Simulation summary

Compound & Space group & Case & Method & Remark & Energy relative to the Immm ordering [meV/atom] \\
\hline
orthorhombic Mo1 O8 Tl2 W1 & Cmmm, No. 65 & - & PET-OMat-S (machine-learned potential) & - & -2.887 \\
orthorhombic Hf1 O8 Si1 Sn2 & Pmmn, No. 59 & - & DFT-PBEsol & doubtful: a label or description may not fit the structure that was computed & -20.16 \\
monoclinic Al3 As1 P2 & C2/m, No. 12 & C2/m order & DFT (LDA) & doubtful: it includes the strain energy of another functional's geometry & -0.959 \\
MgSn2Se3 & C2/m & Imm2 order & RPA@r²SCAN & - & -0.022 \\
monoclinic Lu2 S1 Se2 & C2, No. 5 & - & WC & doubtful: it includes the strain energy of another functional's geometry & -1.496 \\
In2GaSb3 & C2/c & - & HSE12s & doubtful: it includes the strain energy of another functional's geometry & -1.576 \\
monoclinic Ge1 Se3 Sn2 & C2/c, No. 15 & - & vdW-DF-cx & doubtful: it includes the strain energy of another functional's geometry & 1.966 \\
monoclinic Li2 O3 Ru1 & C2/c, No. 15 & C2 order with 56% unlike pairs & SOGGA11 & doubtful: it includes the strain energy of another functional's geometry & 2.015 \\
orthorhombic Br1 Cl3 Cs2 Yb1 & Cmme, No. 67 & - & DFT-r2SCAN & - & -2.637 \\
monoclinic Ca1 Pb2 Te3 & C2/c, No. 15 & - & SG4 & doubtful: it includes the strain energy of another functional's geometry & 0.177 \\
orthorhombic Ba1 O3 Sr2 & Immm, No. 71 & Imm2 order & optPBE-vdW & doubtful: it includes the strain energy of another functional's geometry & 0.002 \\
monoclinic Au2 Cs3 I1 & C2/c, No. 15 & - & DFT-r2SCAN & - & -0.444 \\
Sr2CaMgCl8 & Pmmm & - & PET-OMat-S (machine-learned potential) & - & 9.772 \\
Y2S2Se & Imm2 & - & MACE-MPA-0+D3(BJ) (machine-learned potential) & - & 23.43 \\